crystal	space group	system	theory	remark	result
YZnPS	-	neutral P-on-S antisite defect in a sheet, 32-atom cell	HISS	-	computed energy gap between occupied and unoccupied states 1.111 eV; net spin magnetic moment per cell 1 Bohr magnetons
monoclinic KCaBrI₂	P2₁/m	-	DFT (r2SCAN)	-	formation energy from the elements -2.0 eV atom⁻¹
monoclinic HfTaSe₂Te₂	Cm	2D sheet, 1 layer	HSE03	-	computed band gap 0.0 eV
orthorhombic ordered TiAuAl₁.₅Ga₀.₅	Fmmm	-	DFT (r2SCAN)	-	V/N 16 Å^3/atom
VAl5	-	(10-10) film, about 13 Å thick ({11-20} on the underlying hexagonal axes)	DFT (r2SCAN)	doubtful	magnetization M 0.2 Bohr magnetons per atom
NbRh	Pmma	Au substituting for Rh (site 1 of 2), 1 in 12	hybrid DFT (HSE06)	-	substitutional energy 1.0 eV
antifluorite Li2S	Fm-3m	(110) surface, 16.0 Å film	DFT (r2SCAN)	-	CBM depth below vacuum 1.7 eV
RaGa2Br6	R3	-	r2SCAN+D3(BJ)	-	unit-cell parameter a 7.189 Å; length of lattice vector c 22.30 Å; density ρ 4.217 g/cm^3; avg. NN distance r_NN 2.499 Å; mean layer spacing 7.433 Å
tetragonal Sn₃GeSi₂	I-4m2	neutral vacancy on the Sn sublattice (next to 4 Si), 30-atom cell, from the pure elements	DFT (PBEsol)	doubtful	formation energy 2.0 eV
tetragonal TaTi₄C₅	I4/m	(001) face, 8.7 Å film	DFT (PBEsol)	-	surface energy 1.9 J m-2
orthorhombic Pb₆SnS₇	Immm	-	hybrid DFT (HSE06)	-	computed largest spacing between adjacent energy levels near the Fermi level 0.608 eV; computed energy gap between occupied and unoccupied states 0.608 eV
trigonal Ni₂AuInSb	P3m1	(11-20) face, 4.2 Å film	r2SCAN+rVV10	-	electron work function 4.6 eV
monoclinic ordered Mg₀.₅Zn₀.₅SiO₃	C2/c	(001) face, 5.0 Å film	hybrid DFT (HSE06)	-	surface energy 1.2 J m-2
YbAl₃	-	slab cut parallel to the (311) plane, about 8 Å thick, with Ga for the outermost Al	DFT (PBEsol)	-	avg. NN distance r_NN 2.757 Å; thickness between the outermost atoms 6.746 Å; nearest-neighbor distance between a substituted site and the rest of the film 2.655 Å
tetragonal LaY₂Pd₉	P4/mmm	neutral N interstitial, 24-atom cell	DFT (PBEsol)	-	density of electronic states g(E) within roughly 0.4 eV on either side of the Fermi level 0.256 states/eV per atom
rhombohedral MnCo₄Ga₃	R-3m	-	DFT (r2SCAN)	-	density of electronic states g(E) within roughly 0.4 eV on either side of the Fermi level 0.628 states/eV per atom; degree of spin polarisation around E_F 2.51 %; maximum local spin moment 3.364 Bohr magnetons
ScSbTe3	Pnma	-	PET-OMat-S (machine-learned potential)	-	bulk modulus K 20 GPa
Hf3Mo2Pd	Cmmm	neutral Mo-on-Pd antisite, 24-atom cell, from the pure elements	DFT (r2SCAN)	-	formation energy 2.0 eV
Ni3AuSb8	R-3	(0001) surface, 3.6 Å film	BEEF-vdW	doubtful: it includes the strain energy of another functional's geometry	surface energy 0.4 J m-2
rhombohedral AuGaS₂	R-3m	-	r2SCAN+D3(BJ)	-	computed band gap 1.0 eV
rhombohedral Mg₂ScNi₉	R-3m	substitutional Cd on the Mg site, 1 in 6	DFT-LDA	doubtful: it includes the strain energy of another functional's geometry	substitutional energy 0.6 eV
tetragonal Cs₃InBr₄	I4/mmm	-	DFT-LDA	-	stiffness matrix element C44 4.11 GPa; ω_max(Γ) of the simulation cell 113.3 1/cm; polycrystalline Poisson's ratio ν (Hill average) 0.328; longitudinal wave velocity of the polycrystalline aggregate 2.843 km s⁻¹; aggregate shear-wave velocity V_S 1.438 km s⁻¹; θ_D from elastic constants 140.9 K
tetragonal Ba₂Sr₂SO₃	I4/mmm	-	DSH	-	computed band gap 4.2 eV
monoclinic SrPdGa₂Si	C2	-	MS-PBEl	-	density of electronic states g(E) within roughly 0.4 eV on either side of the Fermi level 0.335 states/eV per atom